DFT results

Compound  Case  Method  Remark  Result
amorphous In-Ga-O with In:Ga = 2:1  In atom (with a share of the trapped electrons; neighbours O at 2.10, 2.14, 2.16 and 2.32 Å; nearest metal In at 2.79 Å; 2.38 Å from the defect) at interstitial H (charge -1; as a hydroxyl; nearest metals Ga at 2.4 Å, In at 2.4 Å, Ga at 2.4 Å, In at 2.7 Å and Ga at 2.7 Å)  r²SCAN  not checked against measurements; a learned potential made the glass; the structure isn't a minimum in HSE06; metals trap two of the electrons, and in HSE06 such forms are almost never as stable as charge +1; without the cell's charged background, about 0.2 eV higher per unit of positive charge; with the core hole its sign may differ  initial-state In 1s binding-energy shift (relative to its element's mean in the defect-free film) 0.38 eV; initial-state In 1s binding-energy shift (relative to the same atom without the defect) 0.09 eV
amorphous oxide with a metal composition of In:Ga:Zn = 4:1:1  In atom (neighbours O at 2.05, 2.09, 2.19, 2.19, 2.20 and 2.26 Å; nearest metal Zn at 3.03 Å), non-defective cell, melt-quench realization 3  r²SCAN  not checked against measurements; a learned potential made the glass  initial-state In 1s binding-energy shift (relative to its element's mean in the defect-free film) -0.52 eV
amorphous oxide with a metal composition of In:Ga:Zn = 3:1:1  In atom (bonded to 5 O; 3.81 Å from the defect) at an O vacancy (charge 0; the missing O was bonded to 2 In and 1 Zn; nearest metals In at 2.0 Å, Zn at 2.1 Å, In at 2.6 Å, In at 2.7 Å and Ga at 3.4 Å)  r²SCAN  not checked against measurements; a learned potential made the glass; it may ionize in a larger cell; with the core hole its sign may differ  initial-state In 1s binding-energy shift (relative to its element's mean in the defect-free film) -0.16 eV; initial-state In 1s binding-energy shift (relative to the same atom without the defect) 0.00 eV
amorphous InGaZnO4 (cooled at 270 K/ps)  In atom (bonded to 5 O; 3.96 Å from the defect) at an O vacancy (charge +2; the missing O was bonded to 2 In and 1 Zn; nearest metals Zn at 2.0 Å, In at 2.5 Å, In at 2.6 Å, Zn at 2.8 Å and Zn at 3.0 Å)  r²SCAN  not checked against measurements; a learned potential made the glass; includes a lasting rearrangement of the glass; without the cell's charged background, about 0.2 eV higher per unit of positive charge; with the core hole its sign may differ  initial-state In 1s binding-energy shift (relative to its element's mean in the defect-free film) -0.14 eV; initial-state In 1s binding-energy shift (relative to the same atom without the defect) -0.31 eV
amorphous In-Ga-Zn oxide (In:Ga:Zn = 10:1:1)  In atom (bonded to 4 O and 1 H; to 5 O without the defect; 2.08 Å from the defect) at an O vacancy holding one H (charge -1; as H on metal; the missing O was bonded to 3 In; nearest metals In at 2.1 Å, In at 2.1 Å, In at 3.1 Å, In at 3.6 Å and Ga at 3.7 Å)  r²SCAN  not checked against measurements; a learned potential made the glass; it may ionize in a larger cell; metals trap two of the electrons, and in HSE06 such forms are almost never as stable as charge +1; includes a lasting rearrangement of the glass; without the cell's charged background, about 0.2 eV higher per unit of positive charge; with the core hole its sign may differ  initial-state In 1s binding-energy shift (relative to its element's mean in the defect-free film) 0.30 eV; initial-state In 1s binding-energy shift (relative to the same atom without the defect) 0.47 eV
amorphous In-Ga-Zn oxide (In:Ga:Zn = 4:2:3)  In atom (bonded to 4 O and 1 H; to 5 O without the defect; 2.32 Å from the defect) at interstitial H (charge -1; as H on metal; nearest metals In at 2.0 Å, In at 2.0 Å, In at 2.3 Å, Zn at 3.0 Å and Zn at 3.0 Å)  r²SCAN  not checked against measurements; a learned potential made the glass; usually not the lowest form at this charge; includes a lasting rearrangement of the glass; without the cell's charged background, about 0.2 eV higher per unit of positive charge; with the core hole its sign may differ  initial-state In 1s binding-energy shift (relative to its element's mean in the defect-free film) 0.28 eV; initial-state In 1s binding-energy shift (relative to the same atom without the defect) 0.17 eV
amorphous In2O3  In atom (bonded to 5 O; 3.94 Å from the defect) at interstitial H (charge -1; as a hydroxyl; nearest metals In at 2.6 Å, In at 2.7 Å, In at 2.7 Å, In at 3.2 Å and In at 3.2 Å)  r²SCAN  not checked against measurements; a learned potential made the glass; it may ionize in a larger cell; metals trap two of the electrons, and in HSE06 such forms are almost never as stable as charge +1; includes a lasting rearrangement of the glass; without the cell's charged background, about 0.2 eV higher per unit of positive charge; with the core hole its sign may differ  initial-state In 1s binding-energy shift (relative to its element's mean in the defect-free film) 0.03 eV; initial-state In 1s binding-energy shift (relative to the same atom without the defect) -0.38 eV
amorphous In-Ga-Zn oxide (In:Ga:Zn = 3:1:2)  In atom (with a share of the trapped electrons; neighbours O at 2.15, 2.15, 2.20 and 2.54 Å; nearest metal Ga at 2.84 Å; 1.81 Å from the defect) at an O vacancy (charge 0; the missing O was bonded to 2 In and 1 Ga; nearest metals Ga at 1.5 Å, In at 1.8 Å, In at 2.5 Å, Ga at 3.4 Å and Zn at 3.5 Å)  r²SCAN  not checked against measurements; a learned potential made the glass; with the core hole its sign may differ  initial-state In 1s binding-energy shift (relative to its element's mean in the defect-free film) 0.58 eV; initial-state In 1s binding-energy shift (relative to the same atom without the defect) 0.22 eV
amorphous In-Ga-O with In:Ga = 1:2  In atom (bonded to 6 O; 3.64 Å from the defect) at interstitial H (charge -1; as H on metal; nearest metals In at 1.8 Å, In at 2.0 Å, Ga at 2.8 Å, In at 3.0 Å and In at 3.6 Å)  r²SCAN  not checked against measurements; a learned potential made the glass; usually not the lowest form at this charge; includes a lasting rearrangement of the glass; without the cell's charged background, about 0.2 eV higher per unit of positive charge; with the core hole its sign may differ  initial-state In 1s binding-energy shift (relative to its element's mean in the defect-free film) 0.20 eV; initial-state In 1s binding-energy shift (relative to the same atom without the defect) -0.16 eV
amorphous oxide with a metal composition of In:Ga:Zn = 1:3:2  In atom (bonded to 5 O; to 6 O without the defect; 2.38 Å from the defect) at an O vacancy (charge +2; the missing O was bonded to 2 In and 1 Ga; nearest metals Ga at 2.0 Å, Ga at 2.4 Å, In at 2.4 Å, In at 3.0 Å and Ga at 3.0 Å)  r²SCAN  not checked against measurements; a learned potential made the glass; includes a lasting rearrangement of the glass; without the cell's charged background, about 0.2 eV higher per unit of positive charge; with the core hole its sign may differ  initial-state In 1s binding-energy shift (relative to its element's mean in the defect-free film) 0.28 eV; initial-state In 1s binding-energy shift (relative to the same atom without the defect) 0.08 eV
amorphous oxide with a metal composition of In:Ga:Zn = 1:1:2  In atom (bonded to 6 O; 2.82 Å from the defect) at interstitial H (charge -1; as a hydroxyl; nearest metals Ga at 2.3 Å, Zn at 2.4 Å, Zn at 2.5 Å, Ga at 2.6 Å and In at 2.8 Å)  r²SCAN  not checked against measurements; a learned potential made the glass; metals trap two of the electrons, and in HSE06 such forms are almost never as stable as charge +1; includes a lasting rearrangement of the glass; without the cell's charged background, about 0.2 eV higher per unit of positive charge; with the core hole its sign may differ  initial-state In 1s binding-energy shift (relative to its element's mean in the defect-free film) -0.35 eV; initial-state In 1s binding-energy shift (relative to the same atom without the defect) -0.18 eV
amorphous In-Zn-O with In:Zn = 1:1  In atom (bonded to 6 O; 2.51 Å from the defect) at interstitial H (charge -1; as a hydroxyl; nearest metals Zn at 2.4 Å, Zn at 2.5 Å, In at 2.5 Å, In at 2.6 Å and In at 2.7 Å)  r²SCAN  not checked against measurements; a learned potential made the glass; it may ionize in a larger cell; metals trap two of the electrons, and in HSE06 such forms are almost never as stable as charge +1; includes a lasting rearrangement of the glass; without the cell's charged background, about 0.2 eV higher per unit of positive charge; with the core hole its sign may differ  initial-state In 1s binding-energy shift (relative to its element's mean in the defect-free film) -0.22 eV; initial-state In 1s binding-energy shift (relative to the same atom without the defect) 0.15 eV
amorphous oxide with a metal composition of In:Ga:Zn = 2:1:1  In atom (bonded to 5 O and 1 H; to 6 O without the defect; 2.24 Å from the defect) at an O vacancy holding two H (charge +2; as one H on metal and a hydroxyl; the missing O was bonded to 2 In and 2 Zn; nearest metals Zn at 1.9 Å, In at 2.2 Å, In at 2.2 Å, Zn at 2.6 Å and Zn at 3.5 Å)  r²SCAN  not checked against measurements; a learned potential made the glass; without the cell's charged background, about 0.2 eV higher per unit of positive charge; with the core hole its sign may differ  initial-state In 1s binding-energy shift (relative to its element's mean in the defect-free film) 0.66 eV; initial-state In 1s binding-energy shift (relative to the same atom without the defect) 0.59 eV
amorphous In-Zn-O with In:Zn = 1:3  In atom (bonded to 5 O and 1 H; to 5 O without the defect; 1.89 Å from the defect) at an O vacancy holding one H (charge -1; as H on metal; the missing O was bonded to 2 In and 2 Zn; nearest metals Zn at 1.8 Å, In at 2.0 Å, In at 2.3 Å, Zn at 2.4 Å and Zn at 3.3 Å)  r²SCAN  not checked against measurements; a learned potential made the glass; it may ionize in a larger cell; metals trap two of the electrons, and in HSE06 such forms are almost never as stable as charge +1; without the cell's charged background, about 0.2 eV higher per unit of positive charge; with the core hole its sign may differ  initial-state In 1s binding-energy shift (relative to its element's mean in the defect-free film) -0.04 eV; initial-state In 1s binding-energy shift (relative to the same atom without the defect) 0.00 eV
amorphous oxide with a metal composition of In:Ga:Zn = 2:3:1  In atom (bonded to 5 O and 1 H; to 6 O without the defect; 1.97 Å from the defect) at an O vacancy holding two H (charge +2; as one H on metal and a hydroxyl; the missing O was bonded to 1 In and 2 Ga; nearest metals Ga at 2.0 Å, In at 2.0 Å, Ga at 2.5 Å, Zn at 3.5 Å and Ga at 3.5 Å)  r²SCAN  not checked against measurements; a learned potential made the glass; without the cell's charged background, about 0.2 eV higher per unit of positive charge; with the core hole its sign may differ  initial-state In 1s binding-energy shift (relative to its element's mean in the defect-free film) 0.43 eV; initial-state In 1s binding-energy shift (relative to the same atom without the defect) 0.40 eV
amorphous In-Zn-O with In:Zn = 1:2  In atom (bonded to 5 O; 3.92 Å from the defect) at an O vacancy (charge 0; the missing O was bonded to 1 In and 3 Zn; nearest metals In at 1.9 Å, Zn at 2.0 Å, Zn at 2.5 Å, Zn at 2.6 Å and Zn at 3.3 Å)  r²SCAN  not checked against measurements; a learned potential made the glass; the structure isn't a minimum in HSE06; includes a lasting rearrangement of the glass; with the core hole its sign may differ  initial-state In 1s binding-energy shift (relative to its element's mean in the defect-free film) 0.43 eV; initial-state In 1s binding-energy shift (relative to the same atom without the defect) 0.05 eV